Simulation summary

[HSE] intermetallic BaSr4La (Amm2): D(E) averaged from about 0.2 eV below to about 0.2 eV above E_F = 1.209 states/eV per atom
[r²SCAN] barium strontium calcium sulfide (Ba2SrCaS4) (P-1): formation energy = -2.39 eV per atom
[LDA+SOC] O (P42/mnm): computed E_gap = 0.87 eV
[HSE] BaSrLaRuO6 (F-43m) (remark: not the ground state; without LO-TO splitting): maximum zone-center phonon frequency (no LO-TO splitting) = 802 1/cm